Computed values

Pt_i diffusion in 4H-SiC (path: the lowest for long-range travel within one plane, charge +2) was studied in r²SCAN (remark: not checked against measurements), where its diffusion barrier equals 2.00 eV.
An In atom (bonded to 5 O; 3.08 Å from the defect) at interstitial H (charge -1; as a hydroxyl; nearest metals Zn at 2.5 Å, In at 2.7 Å, Ga at 2.7 Å, Ga at 2.9 Å and Ga at 3.0 Å) in non-crystalline In–Ga–Zn oxide with [In]:[Ga]:[Zn] = 2:1:2 was studied in r²SCAN (remark: such values missed their lab check, which had only other elements; a learned potential made the glass; it may ionize in a larger cell; metals trap two of the electrons, and in HSE06 such forms are almost never as stable as charge +1; includes a lasting rearrangement of the glass), where its ¹¹⁵In NMR quadrupolar coupling parameter C_Q equals 226 MHz and its η_Q equals 0.40.